formula & space group & system & method & nearest-neighbor Si–O distance (3 O atoms) [Å] & Si–O bond-stretching stiffness for each of the 3 O atoms closest to Si [eV/Å²] & nearest-neighbor Si–Al distance [Å] & k_stretch(Si–Al) for the nearest Al [eV/Å²] \\
\hline
α-Al2O3 & R-3c & interstitial Si, charge +2 & HSE06 & 1.66 & 21.5 & 2.19 & 19.8 \\